| Formula | Space group | Functional | Remark | Net magnetic moment [μB per atom] |
|---|---|---|---|---|
| Ba4Nb3O12 | P63mc, #186 | r2SCAN | the magnetic order is undecided | 0.1 |
| Sc2SbSe | Pmmn, #59 | r2SCAN | - | 0.0 |
| ZrCu2Cd | Fm-3m, #225 | r2SCAN | - | 0.0 |
| Ti2Ta3Mo4 | I4/mmm, #139 | r2SCAN | - | 0.0 |
| Ag4Sn3Se8 | R-3m | r2SCAN+rVV10 | - | 0.0 |
| Hg3Te2Br2 | I213, #199 | r2SCAN+rVV10 | - | 0.0 |
| Sn2Sb2Te5 | P-3m1 | r2SCAN+rVV10 | - | 0.0 |
| antifluorite magnesium methanide | - | r2SCAN | - | 0.0 |
| orthorhombic lanthanum dititanate | Cmc21, #36 | r2SCAN+rVV10 | - | 0.0 |
| Bi3RuO7 | C2221, #20 | r2SCAN | - | 0.0 |
| Ni3AgN | Pm-3m, #221 | r2SCAN | - | 0.2 |
| Cu2MgSiTe4 | I-42m | HSE06 | - | 0.0 |
| lithium hexatitanate | C2/m, #12 | r2SCANh | - | 0.0 |
| SmZrSn | P4/nmm, #129 | r2SCAN | 4f moments left out | 0.1 |
| Sr2Ni | C2/m, #12 | r2SCAN | the magnetic order is undecided | 0.1 |
| Ho2Hf2O7 pyrochlore | - | r2SCAN | 4f moments left out | 0.0 |